DFT results

Gd1 Na1 O4 Ti1 (P4/nmm, tetragonal)
functional: r²SCAN+SOC
magnetocrystalline anisotropy K: -0.61 MJ/m³
MAE: -0.34 meV per magnetic atom

cubic NaCl (110)/trigonal SiO$_2$ (10$\bar{1}$0) junction
functional: r²SCAN+rVV10 with HSE06 band edges
valence band offset of NaCl with respect to SiO$_2$: 1.96 eV
conduction band offset of NaCl with respect to SiO$_2$: 0.78 eV

S4 Se2 W3 (P3m1, trigonal)
functional: r²SCAN+SOC
remark: The undoped crystal's own electrons and holes change the coefficient by 10 μV/K or more up to 10¹⁹ per cm³ at 900 K, and the second set's often at heavier doping and lower temperature too. Those values hang on the gap, and on giving electrons and holes the same relaxation time. r2SCAN usually makes a gap too narrow. HSE06 gives these bands a gap of 1.06 eV
undoped thermopower at 600 K with ∇T along c: -560 μV/K

La1 S1 Se1 (P2$_1$/c, monoclinic)
functional: r²SCAN shifted to the HSE06 gap
direct absorption coefficient at 589 nm: 27 per μm
ideal solar conversion efficiency of a 0.5 micron thick PV cell without phonon-assisted absorption: 1.3 %

ordered In$_{1.5}$Ga$_{0.5}$O$_3$ (R$\bar{3}$, rhombohedral), antisite Ga on the In sublattice, at the chemical potential limit most favorable to the defect
functional: r²SCAN with HSE06 band edges
formation energy in the +1 charge state with the Fermi level at the valence band maximum: -0.16 eV
formation energy in the 0 charge state with the Fermi level at the valence band maximum: 0.57 eV

RuPd2Pt8 (C2/m)
functional: r²SCAN+SOC
orbital magnetic moment of ruthenium with spins along [0.58 0 1]: 0.068 μ_B
orbital magnetic moment of palladium with spins along [0.58 0 1]: 0.004 μ_B
m$_{orb}$(Ru) for M ∥ b: 0.080 μ_B
m$_{orb}$(Pd) for M ∥ b: -0.005 μ_B

Ir1 Si1 Ta1 (Pnma, orthorhombic)
functional: r2SCAN
lowest bare plasma energy over all polarisations: 1.69 eV

B1 Ga2 Ru2 Y1 (P4/mmm, tetragonal)
functional: r2SCAN
lowest plasmon frequency: 15.84 eV
hyperbolic bandwidth: 0.00 eV

Co1 Fe6 (R$\bar{3}$, rhombohedral)
functional: r2SCAN
second-order elastic constant C$_{15}$: -29.1 GPa

Au1 Cu1 Se3 Te1 (P2$_1$/m, monoclinic), electron transport
functional: r²SCAN+SOC
remark: The undoped crystal's own electrons and holes change the coefficient by 10 μV/K or more up to 10¹⁹ per cm³ at 300 K, up to 10²⁰ at 600 K and up to 10²⁰ at 900 K, and the second set's often at heavier doping and lower temperature too. Those values hang on the gap, and on giving electrons and holes the same relaxation time. r2SCAN usually makes a gap too narrow. HSE06 gives these bands a gap of 0.37 eV
maximum power factor divided by relaxation time at 600 K with a Seebeck coefficient magnitude of at least 100 μV/K: 9.9 ×10¹⁰ W/(m K² s)
maximum power factor divided by relaxation time at 900 K with a Seebeck coefficient magnitude of at least 100 μV/K: 20 ×10¹⁰ W/(m K² s)

Ba2 Cu2 O5 (Pna2$_1$, orthorhombic), holes
functional: r²SCAN+SOC
remark: The undoped crystal's own electrons and holes change the coefficient by 10 μV/K or more up to 10¹⁹ per cm³ at 900 K, and the second set's often at heavier doping and lower temperature too. Those values, of which some even have their sign reversed, hang on the gap, and on giving electrons and holes the same relaxation time. r2SCAN usually makes a gap too narrow; The holes are so heavy that they may hop rather than move in bands, which the calculation assumes
highest power factor normalised by the relaxation time at 300 K: 6.8 ×10¹⁰ W/(m K² s)
highest power factor normalised by the relaxation time at 600 K: 6.8 ×10¹⁰ W/(m K² s)

FeGaF6 (R-3)
functional: r²SCAN+SOC
orbital magnetic moment of iron with spins along [0.03 1 0]: 0.011 μ_B
orbital magnetic moment of iron with spins along [1 0.47 0.35]: 0.011 μ_B